{"formula": "TaSc2MgN4", "sg": "P2/m", "case": "neutral N monovacancy (next to 2 Mg, 3 Sc and 1 Ta), simulation box of 32 atoms", "xc": "r2SCAN+SOC", "electronic density of states near the Fermi level (within about 0.4 eV) [states/eV per atom]": 0.187}
{"formula": "Fe2ScYCGe2", "sg": "Cm", "xc": "HSE", "electronic density of states near the Fermi level (within about 0.4 eV) [states/eV per atom]": 0.352}
{"formula": "Sr3Pt7Zn2", "sg": "C2/m", "case": "In substituting for Zn, 1 in 6", "xc": "r²SCAN", "electronic density of states near the Fermi level (within about 0.4 eV) [states/eV per atom]": 0.433}
{"formula": "Pt2La3Ge2", "sg": "Immm", "xc": "SG4", "electronic density of states near the Fermi level (within about 0.4 eV) [states/eV per atom]": 0.848}